crystal; system; theory; E_vac − E_CBM [eV]
GeCrTe₃; free-standing 2D crystal; r²SCAN; 4.5